{"formula": "Ga4PBi3", "sg": "P-43m", "case": "lattice fixed to that of Ga4AsBi3", "xc": "SCAN", "density of states within about 0.2 eV of the Fermi level [states/eV per atom]": 0.091}
{"formula": "strontium copper selenide (SrCuSe2)", "sg": "Cmcm", "case": "under biaxial strain of -2.4% in the (001) plane", "xc": "r²SCAN", "density of states within about 0.2 eV of the Fermi level [states/eV per atom]": 0.132, "energy relative to the unstrained cell [meV/atom]": 9.718, "mean in-plane stress, positive in tension [GPa]": -2.552}
{"formula": "TiNi2Au intermetallic", "sg": "P4/mmm", "xc": "HSE06", "density of states within about 0.2 eV of the Fermi level [states/eV per atom]": 0.672}
{"formula": "L12 Pt3Sn", "case": "ε_[111] = +2%, uniaxial", "xc": "HSE06", "density of states within about 0.2 eV of the Fermi level [states/eV per atom]": 0.220, "mean Fermi velocity [10⁵ m/s]": 3.814, "energy relative to the unstrained cell [meV/atom]": 4.749, "uniaxial stress, positive in tension [GPa]": 4.646}
{"formula": "RuNi5", "sg": "Amm2", "case": "+2.4% biaxial strain in the (010) plane", "xc": "r²SCAN", "density of states within about 0.2 eV of the Fermi level [states/eV per atom]": 1.203, "spin polarisation near the Fermi level [%]": -58.39, "largest spin moment on one atom [μB]": 0.971}
{"formula": "titanium nickel boride (Ti2Ni6B)", "sg": "Fm-3m", "xc": "LDA", "density of states within about 0.2 eV of the Fermi level [states/eV per atom]": 1.393}
{"formula": "Ag2IrBr6", "sg": "R-3", "case": "on the lattice of Ag2IrCl6", "xc": "HISS", "density of states within about 0.2 eV of the Fermi level [states/eV per atom]": 0.653}
{"formula": "PtCu3 intermetallic", "sg": "P4/nmm", "case": "+2.4% biaxial (001) strain at constant perpendicular cell length", "xc": "TM", "density of states within about 0.2 eV of the Fermi level [states/eV per atom]": 0.510}
{"formula": "YPt3", "sg": "Pm-3m", "case": "on the lattice of YSn3", "xc": "LDA (VWN)", "density of states within about 0.2 eV of the Fermi level [states/eV per atom]": 1.117}
{"formula": "manganese carbide (Mn3C4)", "sg": "Immm", "case": "lattice fixed to that of Mn3B4", "xc": "PBEsol", "density of states within about 0.2 eV of the Fermi level [states/eV per atom]": 0.689, "spin polarisation near the Fermi level [%]": 10.01, "largest spin moment on one atom [μB]": 2.058}
{"formula": "tungsten nickel phosphide (WNiP)", "sg": "P-62m", "case": "ε_[0001] = -2.4%, uniaxial", "xc": "PBEsol", "density of states within about 0.2 eV of the Fermi level [states/eV per atom]": 0.684, "energy relative to the unstrained cell [meV/atom]": 4.758, "uniaxial stress, positive in tension [GPa]": -4.737}
{"formula": "RuIrNi2Al4 intermetallic", "sg": "Pmm2", "xc": "WC", "density of states within about 0.2 eV of the Fermi level [states/eV per atom]": 0.439}